{"formula": "zinc-blende InP", "sg": "F4̄3m, #216", "case": "carbon-for-indium substitution (CIn), charge -1, C relaxed off the site, no free-carrier scattering, 1e20 defects/cm³", "xc": "HSE06 (partly with r²SCAN force constants) + T-matrix and Boltzmann transport", "remark": "the same calculation in r2SCAN missed its lab check on dopants that give free carriers; the defect's scattering is probably a little low; rough, as its electronic state depends on the k-points", "mean phonon-defect scattering rate from the force-constant change alone (0.5 THz) [ns⁻¹]": 0.064, "mean phonon-defect scattering rate from the force-constant change alone (1 THz) [ns⁻¹]": 2.1, "mean phonon-defect scattering rate from the force-constant change alone (1.5 THz) [ns⁻¹]": 36, "mean phonon-defect scattering rate from the force-constant change alone (2 THz) [ns⁻¹]": 70, "mean phonon-defect scattering rate from the force-constant change alone (3 THz) [ns⁻¹]": 97}
{"formula": "monoclinic Ga₂O₃", "case": "barium-for-gallium substitution (BaGa), tetrahedral Ga site, charge -1, no free-carrier scattering, 1e20 defects/cm³", "xc": "HSE06 (partly with r²SCAN force constants) + T-matrix and Boltzmann transport", "remark": "the same calculation in r2SCAN missed its lab check on dopants that give free carriers; the defect's scattering is probably a little low; the longest shear waves are probably too slow", "mean phonon-defect scattering rate from the force-constant change alone (1 THz) [ns⁻¹]": 3.6}
{"formula": "wurtzite AlN", "sg": "P63mc", "case": "interstitial Co, charge -1, no free-carrier scattering, 1e20 defects/cm³", "xc": "r²SCAN + T-matrix and Boltzmann transport", "remark": "this method missed its lab check on dopants that give free carriers; the defect's scattering is probably a little low", "mean phonon-defect scattering rate from the force-constant change alone (2 THz) [ns⁻¹]": 0.21, "mean phonon-defect scattering rate from the force-constant change alone (3 THz) [ns⁻¹]": 1.2, "mean phonon-defect scattering rate from the force-constant change alone (4 THz) [ns⁻¹]": 4.5, "mean phonon-defect scattering rate from the force-constant change alone (6 THz) [ns⁻¹]": 45, "mean phonon-defect scattering rate from the force-constant change alone (8 THz) [ns⁻¹]": 160, "mean phonon-defect scattering rate from the force-constant change alone (12 THz) [ns⁻¹]": 190}